Simulation summary

* Ca4Li5Al3 (space group P2/m, No. 10): LDA (remark: doubtful: it includes the strain energy of another functional's geometry) energy relative to the composition-weighted average of CaAl2 and CaLi2 in their Fd-3m forms -18.87 meV atom⁻¹